Calculated properties

GGA-PBEsol gives Sr4Mg5La in P4/mmm an enthalpy of formation of -0.06 eV/atom.
r²SCAN predicts that hexagonal AuNi3Sn2 in P6/mmm (33% unlike-species pairs, P6/mmm ordering) has an enthalpy of formation of -0.11 eV/atom.
GGA-PBEsol gives orthorhombic Ag2GeSe3TeZn in Ama2 an enthalpy of formation of -0.18 eV/atom.
vdW-DF-cx predicts that triclinic Ag6Au2Mn in P-1 (remark: doubtful: it includes the strain energy of another functional's geometry) has an enthalpy of formation of 0.02 eV/atom.